{"compound": "InP", "space_group": "F-43m, No. 216", "system": "tensile loading in the [221] direction, uniaxial stress state", "method": "DFT (r2SCAN)", "smallest Christoffel matrix eigenvalue ρv² over all directions at 17.5% tensile strain [GPa]": 5.3}